First-principles data

ZrFe4Pd (F-43m) was studied in WC, where its mean density of states in a window of roughly ±0.2 eV centred on E$_{F}$ equals 0.973 states/eV per atom, its spin polarisation near the Fermi level equals -30.91 % and its largest local spin magnetic moment μ$_{spin}$ equals 2.160 μB.
Within HSE06, LuSbO$_{4}$ (P2/c, #13) (on the lattice of LuBiO4) is found to have a calculated direct band gap of 3.780 eV.
Within PBEsol, MgLa$_{2}$SiO$_{6}$ (R-3, #148) is found to have a formation energy from the elements of -3.31 eV/atom.
Within PBEsol, Ta4W4CuRu (Cmmm) is found to have a longitudinal sound speed in the polycrystalline material of 4.820 km s⁻¹, a speed of sound (shear waves, polycrystal) of 2.401 km s⁻¹ and a Debye temperature derived from elastic moduli of 318.9 K.
ordered Al$_{0.5}$In$_{0.5}$As$_{0.25}$Sb$_{0.75}$ (C2, #5) was studied in LDA, where its formation energy from the elements equals -0.19 eV/atom.
Within HSE06, CsVF3 (Pm-3m) is found to have a B$_{0}$ of 69 GPa.
Within SOGGA, VRuPtAu (Pmmm, #47) (+3% biaxial strain in the (100) plane, other dimensions held) is found to have a mean density of states in a window of roughly ±0.2 eV centred on E$_{F}$ of 1.010 states/eV per atom, an average Fermi velocity of 2.642 10⁵ m/s, a spin polarisation near the Fermi level of 51.23 %, a largest local spin magnetic moment μ$_{spin}$ of 0.914 μB, an E$_{strained}$ − E$_{unstrained}$ of 41.48 meV per atom and an average of the two in-plane principal stresses (tension taken as positive) of 14.56 GPa.
GaAlBN$_{3}$ (Imm2, #44) was studied in MACE-MPA-0 (machine-learned potential), where its formation energy from the elements equals -0.79 eV/atom.
Sc$_{3}$SbSe$_{2}$ (Immm, #71) (at 0.5 GPa) was studied in MS0, where its mean density of states in a window of roughly ±0.2 eV centred on E$_{F}$ equals 0.507 states/eV per atom.
Ca$_{2}$AgZn (P4/mmm, #123) was studied in r2SCAN, where its ρ$_{0λ}$ along c equals 10.31 10⁻¹⁶ Ω m².
Ge$_{3}$C (R-3m, #166) (+0.8% biaxial strain in the (0001) plane) was studied in LDA, where its V/N equals 16.6 Å³ per atom.
NaCaTeI (R3m) was studied in PBEsol, where its directionally averaged long-wavelength refractive index equals 2.193 and its birefringence Δn (n$_{e}$ − n$_{o}$) equals -0.095.
LaN$_{2}$ (I4/mmm, #139) was studied in r2SCAN, where its V/N equals 14.5 Å³ per atom.
FeCu$_{3}$Si$_{6}$N$_{6}$ (P-31m, #162) was studied in PBEsol+SOC, where its mean density of states in a window of roughly ±0.4 eV centred on E$_{F}$ equals 0.692 states/eV per atom.
Within r²SCAN+SOC, TiAl (Pm-3m, #221) (on the lattice of FeAl) is found to have a calculated band-gap energy of 0.00 eV. In experiments on unstrained TiAl (phase not stated), the band gap is 0 eV (metallic, no gap).
Within PBEsol, Na$_{2}$PH (I4mm, #107) (remark: doubtful) is found to have a softest optical mode frequency at q = 0 (negative if unstable) of 135.2 1/cm.